Computed values

Sc2BeBSe [P-6m2], (20-23) surface / DFT (r2SCAN) / specific surface energy 1.47 J m⁻²
Tl₂Sb₂O(PO₄)₂ (1 0 1) surface [P2₁2₁2] / DFT (r2SCAN) / specific surface energy 0.23 J m⁻²
BiSn₄PTe₄ (0001) surface [R3m] / DFT (r2SCAN) / specific surface energy 0.29 J m⁻²
NaGe₂Br₅ (2 0 3̄) surface [C2] / r2SCAN+rVV10 / specific surface energy 0.16 J m⁻²
La₂O (2 0 1) surface [P4/mmm] / DFT (r2SCAN) / specific surface energy 0.86 J m⁻²
pyrochlore bismuth iridate (3 3 1) surface / DFT (r2SCAN) / specific surface energy 1.17 J m⁻²
SrNi₂Ge (0001) surface [P6₃/mmc], different surface termination, without spin polarization / DFT (r2SCAN) / specific surface energy 1.07 J m⁻²
NaZn₉Ga₂ (3 1 2) surface [I4₁/amd] / DFT (r2SCAN) / specific surface energy 0.78 J m⁻²
Mn₅Sn₇ (3 0 1) surface [I4mm] / DFT (r2SCAN) / specific surface energy 0.78 J m⁻²
MgBeO₂ (1 1 0) surface [I4̄2d] / r2SCAN+rVV10 / specific surface energy 1.54 J m⁻²
AgIr3O8 [C2/m], (201) surface / DFT (r2SCAN) / specific surface energy 1.08 J m⁻²
CsTl₃Sn₄TeS₅ (1 1 0) surface [P2₁] / r2SCAN+rVV10 / specific surface energy 0.26 J m⁻²
MgIr₂O₄ (1 0 0) surface [Fd3̄m] / DFT (r2SCAN) / specific surface energy 1.62 J m⁻²
ordered ReSe₀.₅S₁.₅ (0 1 1̄) surface [P1̄] / r2SCAN+rVV10 / specific surface energy 0.69 J m⁻²
KAgTa2Si4O14 [Cmm2], (001) surface / DFT (r2SCAN) / specific surface energy 0.57 J m⁻²
lead metatantalate (0 1 0) surface [Pnma] / DFT (r2SCAN) / specific surface energy 0.79 J m⁻²